Compound; Space group; Case; Theory; Remark; Result
the aqueous cleavage of the Ti-O bond of Ti(OH)3-OTi(OH)3 (a cluster model of TiO2) by HF2⁻; -; 2 further explicit waters, etchant at 1 mol/L, a path on which the metal first binds the new group; r2SCAN-D4/SMD//B3LYP-D4; "this method missed its lab check; the change with temperature is unreliable; the metal has fewer neighbors than in many solids, so may react far more easily than its film; the metal may hold too few waters; ωB97M-V's barriers on metals are below measured ones; forms with a further bridge, which can be much lower, were left out"; base-10 logarithm of the per-bond Eyring rate in s⁻¹ at 80 °C and an etchant concentration of 1 mol L⁻¹ 6.9
Ga1 In1 O4 Zn1; No. 160; magnesium-for-gallium substitution (Mg_{Ga}), ordered model, q = -1; r2SCAN + T-matrix; "not checked against measurements; the defect's scattering is probably a little low; a charged defect's resonance can depend on the cell's size; the real, disordered material conducts heat much less well"; ν_res, lowest resonant scattering frequency of phonons, sharp or broad, from phase shifts 2.6 THz